[GGA-PBEsol] MnFe2B4 (space group Immm): lowest optical phonon at the zone centre (negative if imaginary) = 160.9 cm⁻¹